Computed values

Al2ZnSc [No. 123], (111) facet
functional: r²SCAN
work function: 4.07 eV

ZnFe2 [No. 164], (21-30) facet
functional: r2SCAN+rVV10
work function: 4.60 eV

ZnNi6Y12 [No. 204], (110) facet
functional: r²SCAN
work function: 3.34 eV

AlB2-type USi2, (21-30) facet
functional: r²SCAN
work function: 4.05 eV
experiment: USi2 (phase not stated): work function = 3 eV (thermionic emission)

Al4PdSr [No. 51], (001) facet
functional: r²SCAN
work function: 2.81 eV

Hg3PtCs [No. 221], (100) facet
functional: r²SCAN
work function: 2.44 eV

Hf5Ge3N [No. 193], (10-10) facet
functional: r²SCAN
work function: 4.34 eV

Ru3Si [P4/mmm], (110) surface
functional: r²SCAN
work function: 4.93 eV